crystal & space group & system & method & remark & result \\
\hline
Ac$_{2}$O$_{2}$Se & P$\bar{3}$m1 & - & DFT-PBEsol & - & theoretical bandgap 2.29 eV \\
AlGeP & P3m1 & - & DFT-PBEsol & - & wavenumber of the lowest-lying optical phonon at the Brillouin zone centre (negative if imaginary) 68.20 cm^-1 \\
NaMg$_{2}$AlTe$_{4}$ & I$\bar{4}$2m & at 1.5 GPa & DFT-r2SCAN & doubtful: it relaxed to a cell whose proportions differ from the given one's by over 8% & wavenumber of the lowest-lying optical phonon at the Brillouin zone centre (negative if imaginary) 43.04 cm^-1; ε$_{∞}$ (isotropic average) 5.077; mean long-wavelength refractive index 2.253; extraordinary minus ordinary refractive index 0.009 \\
MgNi$_{2}$In & P4/mmm & - & DFT (LDA) & - & DOS within ~0.2 eV of E$_{F}$ 0.583 states/eV per atom; Fermi velocity averaged over the Fermi surface 5.051 10⁵ m/s \\